- rhombohedral Rh4CuAl3 in R-3m, neutral Al vacancy (8-fold site), supercell of 32 atoms: PBEsol near-Fermi-level density of states (DOS, window half-width ≈ 0.4 eV) 0.503 states/eV per atom
- Fe2SnBiO6 in R3, Ir substituting for Fe (3-fold site), 1 in 8: r²SCAN (remark: not the ground state) near-Fermi-level density of states (DOS, window half-width ≈ 0.4 eV) 0.259 states/eV per atom, electron spin polarization in an energy window around E_F -99.65 %, net magnetic moment of the simulation cell (spin only) 31 Bohr magnetons, maximum site-projected spin moment 3.870 Bohr magnetons
- Heusler HfAu2In, Pb-for-In substitution, 1/8 substitution: PBEsol near-Fermi-level density of states (DOS, window half-width ≈ 0.4 eV) 0.342 states/eV per atom
- hexagonal magnesium diboride, Bi-for-Mg substitution, Bi doping level: 4.17%: HSE06 near-Fermi-level density of states (DOS, window half-width ≈ 0.4 eV) 0.179 states/eV per atom
- tetragonal PtPd2In in P4/mmm, neutral Pd on the In site, supercell of 32 atoms: r²SCAN near-Fermi-level density of states (DOS, window half-width ≈ 0.4 eV) 0.822 states/eV per atom
- orthorhombic Zr4TiZn in Cmmm: vdW-DF3-opt1 near-Fermi-level density of states (DOS, window half-width ≈ 0.4 eV) 1.347 states/eV per atom
- cubic Ti6Ru7Al16 in Fm-3m: LDA near-Fermi-level density of states (DOS, window half-width ≈ 0.4 eV) 0.776 states/eV per atom
- Ti2Ni9Sb in P4/mmm, Si substituting for Sb, 1 in 4: r²SCAN near-Fermi-level density of states (DOS, window half-width ≈ 0.4 eV) 0.440 states/eV per atom